Computed values

LiNi3Si [Cmcm] by r2SCAN => interband contribution to ε_2 at 0.5 eV 87, interband contribution to ε_2 at 0.75 eV 37, interband contribution to ε_2 at 1 eV 23, interband contribution to ε_2 at 1.25 eV 19, interband contribution to ε_2 at 1.5 eV 17, interband contribution to ε_2 at 2 eV 15
Ba2Zn3Ga4Ge [P-4m2] by r2SCAN => interband contribution to ε_2 at 3 eV 16, interband contribution to ε_2 at 5 eV 5.7
Ir5Zn2SiB2 [P4/mbm] by r2SCAN => interband contribution to ε_2 at 3 eV 14, interband contribution to ε_2 at 5 eV 11
Ca3Ge2Si2 [C2/m] by r2SCAN => interband contribution to ε_2 at 3 eV 15, interband contribution to ε_2 at 5 eV 7.0
Sc2AgSn3 [C2/c] by r2SCAN => interband contribution to ε_2 at 0.5 eV 66, interband contribution to ε_2 at 0.75 eV 49, interband contribution to ε_2 at 1 eV 46, interband contribution to ε_2 at 1.25 eV 42, interband contribution to ε_2 at 1.5 eV 37, interband contribution to ε_2 at 2 eV 26
La12InSi6 [Im-3] by r2SCAN => interband contribution to ε_2 at 3 eV 10, interband contribution to ε_2 at 5 eV 6.6
La2YMg9 [R-3m] by r2SCAN => interband contribution to ε_2 at 0.5 eV 98, interband contribution to ε_2 at 0.75 eV 55, interband contribution to ε_2 at 1 eV 36, interband contribution to ε_2 at 1.25 eV 25, interband contribution to ε_2 at 1.5 eV 22, interband contribution to ε_2 at 2 eV 18
FePdAgAu [P4mm] by r2SCAN => interband contribution to ε_2 at 0.5 eV 68, interband contribution to ε_2 at 0.75 eV 50, interband contribution to ε_2 at 1 eV 32, interband contribution to ε_2 at 1.25 eV 26, interband contribution to ε_2 at 1.5 eV 21, interband contribution to ε_2 at 2 eV 17
Ta4AlB10 [P6/mmm] by r2SCAN => interband contribution to ε_2 at 3 eV 13, interband contribution to ε_2 at 5 eV 9.0
HfZrP [Pnma] by r2SCAN => interband contribution to ε_2 at 3 eV 13, interband contribution to ε_2 at 5 eV 9.6
Sr2Pd2Pt [Immm] by r2SCAN => interband contribution to ε_2 at 0.5 eV 50, interband contribution to ε_2 at 0.75 eV 26, interband contribution to ε_2 at 1 eV 21, interband contribution to ε_2 at 1.25 eV 19, interband contribution to ε_2 at 1.5 eV 16, interband contribution to ε_2 at 2 eV 11
SrPd2Ge2 [P4/nmm] by r2SCAN => interband contribution to ε_2 at 0.5 eV 38, interband contribution to ε_2 at 0.75 eV 59, interband contribution to ε_2 at 1 eV 45, interband contribution to ε_2 at 1.25 eV 26, interband contribution to ε_2 at 1.5 eV 18, interband contribution to ε_2 at 2 eV 9.4
CaY2Mg6 [P6/mmm] by r2SCAN => interband contribution to ε_2 at 3 eV 6.9, interband contribution to ε_2 at 5 eV 4.0
ThIn [Pbcm] by r2SCAN => interband contribution to ε_2 at 0.5 eV 70, interband contribution to ε_2 at 0.75 eV 50, interband contribution to ε_2 at 1 eV 44, interband contribution to ε_2 at 1.25 eV 36, interband contribution to ε_2 at 1.5 eV 35, interband contribution to ε_2 at 2 eV 27
Ca3HfPt4 [P4/mmm] by r2SCAN => interband contribution to ε_2 at 0.5 eV 34, interband contribution to ε_2 at 0.75 eV 44, interband contribution to ε_2 at 1 eV 76, interband contribution to ε_2 at 1.25 eV 38, interband contribution to ε_2 at 1.5 eV 21, interband contribution to ε_2 at 2 eV 12
YSc2Mg [P4mm] by r2SCAN => interband contribution to ε_2 at 0.5 eV 57, interband contribution to ε_2 at 0.75 eV 43, interband contribution to ε_2 at 1 eV 33, interband contribution to ε_2 at 1.25 eV 28, interband contribution to ε_2 at 1.5 eV 20, interband contribution to ε_2 at 2 eV 17
Ba2MgGa2 [C2/m] by r2SCAN => interband contribution to ε_2 at 3 eV 11, interband contribution to ε_2 at 5 eV 4.4
Ba2ZnSn3 [Pmm2] by r2SCAN => interband contribution to ε_2 at 3 eV 12, interband contribution to ε_2 at 5 eV 6.4
LaAu9Bi2 [R-3m] by r2SCAN => interband contribution to ε_2 at 0.5 eV 61, interband contribution to ε_2 at 0.75 eV 42, interband contribution to ε_2 at 1 eV 47, interband contribution to ε_2 at 1.25 eV 30, interband contribution to ε_2 at 1.5 eV 27, interband contribution to ε_2 at 2 eV 21
Sc2Hf3N4 [P-3m1] by r2SCAN => interband contribution to ε_2 at 0.5 eV 30, interband contribution to ε_2 at 0.75 eV 59, interband contribution to ε_2 at 1 eV 35, interband contribution to ε_2 at 1.25 eV 19, interband contribution to ε_2 at 1.5 eV 13, interband contribution to ε_2 at 2 eV 7.8
BaCaAs [I4/mmm] by r²SCAN+rVV10 => interband contribution to ε_2 at 3 eV 11, interband contribution to ε_2 at 5 eV 6.3
Y2InGe2 [Cmmm] by r2SCAN => interband contribution to ε_2 at 0.5 eV 54, interband contribution to ε_2 at 0.75 eV 37, interband contribution to ε_2 at 1 eV 32, interband contribution to ε_2 at 1.25 eV 28, interband contribution to ε_2 at 1.5 eV 27, interband contribution to ε_2 at 2 eV 25
Y5SnS5 [C2/m] by r²SCAN+rVV10 => interband contribution to ε_2 at 3 eV 4.3, interband contribution to ε_2 at 5 eV 5.9
NdCuAl [P-62m] by r2SCAN => interband contribution to ε_2 at 0.5 eV 56, interband contribution to ε_2 at 0.75 eV 40, interband contribution to ε_2 at 1 eV 36, interband contribution to ε_2 at 1.25 eV 33, interband contribution to ε_2 at 1.5 eV 27, interband contribution to ε_2 at 2 eV 22
YbThGe2O7 [C2] by r2SCAN => interband contribution to ε_2 at 0.5 eV 4.9, interband contribution to ε_2 at 0.75 eV 1.6, interband contribution to ε_2 at 1 eV 1.6, interband contribution to ε_2 at 1.25 eV 1.7, interband contribution to ε_2 at 1.5 eV 1.6, interband contribution to ε_2 at 2 eV 1.4
SrMg2Zn2Ga2 [R-3m] by r2SCAN => interband contribution to ε_2 at 0.5 eV 16, interband contribution to ε_2 at 0.75 eV 12, interband contribution to ε_2 at 1 eV 20, interband contribution to ε_2 at 1.25 eV 20, interband contribution to ε_2 at 1.5 eV 25, interband contribution to ε_2 at 2 eV 23
Sr5Cu4 [P63/mcm] by r2SCAN => interband contribution to ε_2 at 0.5 eV 67, interband contribution to ε_2 at 0.75 eV 49, interband contribution to ε_2 at 1 eV 35, interband contribution to ε_2 at 1.25 eV 24, interband contribution to ε_2 at 1.5 eV 13, interband contribution to ε_2 at 2 eV 5.5
ErIr2Si2 [I4/mmm] by r2SCAN => interband contribution to ε_2 at 3 eV 12, interband contribution to ε_2 at 5 eV 8.8
Pd2NiAl [I4/mmm] by r2SCAN => interband contribution to ε_2 at 0.5 eV 73, interband contribution to ε_2 at 0.75 eV 48, interband contribution to ε_2 at 1 eV 42, interband contribution to ε_2 at 1.25 eV 39, interband contribution to ε_2 at 1.5 eV 26, interband contribution to ε_2 at 2 eV 19
Ca2LaAg6 [P6/mmm] by r2SCAN => interband contribution to ε_2 at 3 eV 5.2, interband contribution to ε_2 at 5 eV 4.2
EuIr2 [Fd-3m] by r2SCAN => interband contribution to ε_2 at 3 eV 13, interband contribution to ε_2 at 5 eV 7.2
YCu2S3 [C2/m] by r2SCAN => interband contribution to ε_2 at 0.5 eV 23, interband contribution to ε_2 at 0.75 eV 7.6, interband contribution to ε_2 at 1 eV 2.8, interband contribution to ε_2 at 1.25 eV 2.1, interband contribution to ε_2 at 1.5 eV 2.2, interband contribution to ε_2 at 2 eV 1.2